When trigonal Al3AsP2 in P3m1 ([1-100] axis strained by +1.5%, remaining dimensions unchanged) is calculated with WC, the calculated Eg is 1.20 eV. As measured, unstrained SiO2 (amorphous) has a band gap of 8.8 eV (photoconductivity threshold taken as the gap). We ran BEEF-vdW on α-cristobalite silica in P41212 (ε_biax = +1% in the (110) plane) and found that its calculated Eg is 5.54 eV. We ran M05 on tetragonal B2CSe in I-42d and found that its calculated Eg is 2.38 eV. When tetragonal AsIn2N in P4/mmm is calculated with HISS, the calculated Eg is 0.00 eV.